Calculated properties

We ran rev-vdW-DF2 on the band of the O-H stretch of OH bonded to Al and Hf (one mode per cell) at the reacting site after the step Hf-O-H* + AlMe3 → Hf-O-AlMe2* + CH4 (earlier: HfCl4 binds at O-H and loses Cl as HCl, then H2O replaces the grafted group's Cl with OH, releasing HCl (three times)) on α-cristobalite SiO2(101) with 4.9 single silanols per nm² (1.6 nm² cell) (remark: not checked against measurements; the product may have lower forms) and found that its out-of-plane IR intensity per cell is 23 km/mol. We ran HSE06 on r2SCAN geometries on the recoil ejection of F from the surface of (-111) surface of monoclinic HfO2, originally clean, then F-substituted (O replaced by 2 F, 0.8 per nm²) (kick along the outward normal to the F atom, which has 3 F-Hf bonds to the surface and is outermost, 1.31 nm² cell at 0 K) (remark: not checked against measurements) and found that its frozen-geometry removal energy E_rem of neutral F is 6.79 eV.